Computed values

At the RPBE//r2SCAN+rVV10 level, the ligand transfer F* + TiCl4 → Cl* + TiFCl3, which hands Cl to a top Sc atom (originally bonded to 6 F) on ScF3 (100) facet at its site of sixfold coordination (1.62 nm² surface cell) (remark: r2SCAN+rVV10 missed its lab check on barriers; a higher saddle may lie on the way; a lower path may exist; a more strongly bound state lies off this path) shows an overall barrier (largest rise from any state to a later one, desorption included) of 0.40 eV.
According to RPBE//r2SCAN+rVV10, the etch step (*Ge)GeF3 + H(g) → *Ge• + GeHF3(g) (H• breaking the last Ge-Ge back bond) on Ge(111) covered by 1 ML H (one per top Ge atom) (1.25 nm² surface cell) (remark: r2SCAN+rVV10 missed its lab check on barriers; no saddle was found; semilocal DFT tends to lower or remove radicals' barriers) has an overall barrier (largest rise from any state to a later one, desorption included) of 0.00 eV.
At the RPBE//r2SCAN+rVV10 level, the etch step (*N)2Si(OH)2 + H2O(g) + H2O(g) → (*N)Si(OH)3 + *NH + H2O(g) (H2O breaking the Si-N back bond, with a second H2O as the proton's relay; once the site has reacted with 1 H2O; the site also has a dative bond to *NH2) on β-Si3N4(0001) with 6.0 OH and 6.0 NH per nm² (1.50 nm² cell) (remark: r2SCAN+rVV10 missed its lab check on barriers; a better way to the gas may need less; a higher saddle may lie on the way; includes the relief of any strain from the step before; the saddle covers only part of the step; the surface is metastable, as it has a lower form) shows an overall barrier (largest rise from any state to a later one, desorption included) of 1.68 eV.
At the RPBE on rescaled rev-vdW-DF2 geometries level, outward diffusion of O at the Al-terminated NiAl(100) surface (1.5 O atoms/nm², from its most stable site up to 2.15 Å deep to that on the surface) (remark: not checked against measurements; run without spin, though it may be magnetic) shows an overall barrier (without zero-point energy) of 0.63 eV.